Calculations on the gas-phase reaction of SiI2(CH3)(N(CH3)2) with HI giving SiI3N(CH3)2 and CH4 with ωB97X-D3(BJ) yield a distance between the newly bonded Si and I atoms in the first product of 2.41 Å, a Mayer's bond order for the new silicon-iodine bond in the first-listed product of 1.18, a Hirshfeld charge of Si in the first product of 0.25 e, a distance between the newly bonded H and C atoms in the second product of 1.10 Å and a Mayer bond index for the H-C bond formed in the second product of 1.00.